Simulation summary

Formula & System & Method & Remark & Binding energy E$_b$ for ($\mathrm{Ge_{Zr}}$-$\mathrm{F_{i}}$)[0] formed from $\mathrm{Ge_{Zr}}$[0] + $\mathrm{F_{i}}$[0] (positive means attraction) [eV] \\
\hline
m-zirconia & ($\mathrm{Ge_{Zr}}$ + $\mathrm{F_{i}}$) complex & PBE0 & Ge_Zr–F_i can rearrange into a lower defect; the host may rearrange around F_i(0); F_i can rearrange into a lower defect & 0.58 \\